DFT results

monoclinic HfO$_{2}$, nearest-neighbor F$_\text{O}$–In$_\text{Hf}$ pair, charge -1, spin 1/2, on the O site with 3 Hf at a mean 2.08 Å, about C1 symmetry, nucleus: O with 3 Hf at 2.10 to 2.16 Å and 1 In at 2.33 Å, 2.33 Å from the atom with the most spin by r2SCAN on HSE06 geometries (remark: this charge is never the stable one) -> ¹⁷O quadrupole coupling constant -0.55 MHz, N↑ − N↓ in the atom's Voronoi cell 0.068 electrons
alpha-Al$_{2}$O$_{3}$, nearest-neighbor Ge$_\text{Al}$–Zr$_\text{Al}$ pair, charge +1, spin 1/2, about C3 symmetry, nucleus: O with 2 Al at 1.82 to 1.83 Å and 1 Zr at 2.08 Å, 2.34 Å from the atom with the most spin, mean of 3 alike by DFT-HSE06 (remark: this charge is never the stable one; the sign means little, as η is near 1) -> ¹⁷O quadrupole coupling constant -2.55 MHz, asymmetry parameter η 0.91